Q: What does DFT (r2SCAN) give for Cu3NbSe3S (R3m)?
A: The shear modulus G is 25.8 GPa, the Young's modulus is 63.6 GPa, the Poisson ratio is 0.23, the ρ is 5.17 g/cm^3, the hydrostatic bulk modulus is 39.8 GPa and the universal elastic anisotropy (A$_{U}$) is 0.35.

Task: estimate the DFT (r2SCAN) result for monoclinic GaIr$_{2}$La$_{2}$ (C2/c).
Answer: Fermi-level density of states 0.44 per eV per atom

Q: What does DFT (r2SCAN) give for orthorhombic AuEu (Pnma)?
A: The D(E$_{F}$) with spin-orbit interaction is 1.00 per eV per atom.

Task: estimate the DFT (r2SCAN) result for tetragonal Cr$_{5}$VSi$_{2}$ (P$\bar{4}$m2).
Answer: log-log slope of magnetic moment versus volume 15.7 and hydrostatic bulk modulus 171 GPa

Task: estimate the DFT (r2SCAN) result for Co5As2 (P63cm).
Answer: ΔH$_{f}$ 0.0 eV/atom
Measurements on Co5As2 (phase not stated) find a formation enthalpy of -111.3 kJ/mol.

Q: What does DFT (r2SCAN) give for Cu7Zn3 (C2/m)?
A: The energy width ΔE of the hyperbolic window is 0.00 eV and the mean imaginary dielectric constant ε₂ due to interband transitions at wavelengths of 800 to 2500 nm is 7.6.

Q: What does r2SCAN+rVV10 give for rhombohedral ZnNiSr$_{2}$ (R3m)?
A: The volume-normalised absorption cross-section of a small spherical particle in water over 400–700 nm is 34 μm²/μm³ and the volume-normalised absorption cross-section of a small spherical particle in water over 700–1350 nm is 9.2 μm²/μm³.

Task: estimate the r2SCAN+rVV10 result for rhombohedral Te$_{4}$O$_{9}$ (R$\bar{3}$).
Answer: B$_{0}$ 53 GPa